Calculated properties

When an O atom (bonded to 1 Ga and 3 Zn; 3.88 Å from the defect) at an O vacancy (charge +2; the missing O was bonded to 1 In, 1 Ga and 1 Zn; nearest metals Zn at 1.9 Å, In at 2.2 Å, Ga at 2.5 Å, Ga at 3.2 Å and Ga at 3.3 Å) in low-density amorphous InGaZnO4 (4.75 g/cm³) is calculated with r²SCAN (remark: such values missed their lab check; a learned potential made the glass), the quadrupole coupling C_Q of ¹⁷O is 2.22 MHz and the field-gradient asymmetry η is 0.80. We ran HSE06 on hafnium-site titanium (Ti_Hf) in monoclinic HZO (HfZrO4) (space group Pc, No. 7) (polar orthorhombic phase, Hf and Zr in alternate (001) planes, charge -2, spin 1, about C1 symmetry, nucleus: Hf with 7 O at 2.06 to 2.23 Å, 3.46 Å from the atom with the most spin) (remark: hardly checked against measurements for such a metal; the isotropic part lacks core polarization) and found that its principal ¹⁷⁷Hf hyperfine value (smallest in size) is 3.66 MHz, its principal ¹⁷⁷Hf hyperfine value (middle in size) is 4.05 MHz and its principal ¹⁷⁷Hf hyperfine value (largest in size) is 4.15 MHz. We ran HSE06 ΔSCF on r²SCAN+rVV10 geometries on an O atom (in BCl3HHfO2; bonded to H, B and Hf) of the adsorbed product of the step B-O-H* + HfCl4 → B-O-HfCl3* + HCl (earlier: BCl3 binds at O-H and loses Cl as HCl, then H2O replaces the grafted group's Cl with OH, releasing HCl (twice)) on α-cristobalite SiO2(101) slab with single (Q3) silanols at a coverage of 4.9 nm⁻² (coverage 0.61 × 10¹⁴ cm⁻²) (remark: not checked against measurements; the product may have lower forms) and found that its core-level O 1s binding-energy shift (relative to O bonded to 2 H in gaseous H2O) is -0.41 eV. We ran ωB97X-D3(BJ) on gaseous MgCl(OSiMe3)⁺ (doublet, cation of: chloro(trimethylsiloxo)magnesium) and found that its Mg-Cl distance is 2.141 Å, its Mg-O distance is 1.838 Å and its Cl-Mg-O angle is 178 degrees.